compound  space group  theory  remark  formation energy from the elements [eV per atom]
GaCuI4  P2/m, No. 10  PBE+D3(BJ)  -  -0.56
FeTi2P2Cl2  Cm  DFT-r2SCAN  doubtful: it includes the strain energy of another functional's geometry  -0.86